## gas-phase dissociative electron attachment e⁻ + Ru(MeCp)(dmpd) → Ru(MeCp)⁻ + dmpd, dmpd: 2,4-dimethylpentadienyl
PBE0-D3(BJ)//ωB97X-D3(BJ) results
remark: not checked against measurements; a ground state's spin is unsure
E_th (thermochemical, 0 K): 4.58 eV

## gas-phase dissociative electron attachment e⁻ + ZrCl(OEt) → Zr(OEt) + Cl⁻
r²SCAN-D4//ωB97X-D3(BJ) results
remark: not checked against measurements; a ground state's spin is unsure
E_th (thermochemical, 0 K): 1.81 eV

## reaction RuOF3(g) + e⁻ → RuF3⁺(g) + O(g) + 2e⁻
ωB97M-V//ωB97X-D3(BJ) results
remark: not checked against measurements; a ground state's spin is unsure
E_th (thermochemical, 0 K): 14.44 eV

## dissociative attachment of a free electron to an isolated LaBr molecule to form La⁻ and Br
r²SCAN-D4//ωB97X-D3(BJ) results
remark: not checked against measurements; includes a large, rough spin-orbit shift; a ground state's spin is unsure; an atom's spin-orbit lowering may be too small
E_th (thermochemical, 0 K): 4.08 eV

## dissociative electron attachment to gas-phase CF3Cl yielding CF3⁻ + Cl
r²SCAN-D4//ωB97X-D3(BJ) results
remark: not checked against measurements
E_th (thermochemical, 0 K): 2.07 eV

## gas-phase ion-pair formation e⁻ + MoCp2Br2 → MoCpBr2⁺ + Cp⁻ + e⁻
ωB97M-V//ωB97X-D3(BJ) results
remark: not checked against measurements
E_th (thermochemical, 0 K): 8.23 eV

## Cl⁻ production by DEA to gas-phase GeCl(NH2) with Ge(NH2) as the neutral fragment
B2GP-PLYP-D3(BJ)//ωB97X-D3(BJ) results
remark: not checked against measurements
E_th (thermochemical, 0 K): 0.64 eV

## the gas-phase dissociative ionization e⁻ + AlCl(NMe2)2 → AlCl(NMe2)⁺ + NMe2 + 2 e⁻
PBE0-D3(BJ)//ωB97X-D3(BJ) results
remark: not checked against measurements
E_th (thermochemical, 0 K): 10.86 eV